DFT results

Calculations on a-InGaZnO4:O_i (at a site where it rests at charge 0 as a peroxide ion, with O bonded to Ga at 1.86 Å, Ga at 2.25 Å, and O bonded to Zn at 1.92 Å) with HSE06 (relaxed in HSE06) (remark: a learned potential made the glass; not checked against measurements, and a related check on crystals missed; one site in one model; includes a lasting rearrangement of the glass) yield an effective U of the defect of -0.11 eV. Calculations on near-interfacial V_O in a stack of nitrided SiO2 on the polar basal planes of 4H-SiC (3.9 Å into the amorphous SiO2 from interface 1, the Si face, (0001), of 4H-SiC against nitrided SiO2, at a site bonded to 2 Si) with DFT (r2SCAN) (remark: one site in one model; the same calculation in HSE06 missed its lab check) yield an effective correlation energy U for defect charge q = 0 of 3.38 eV.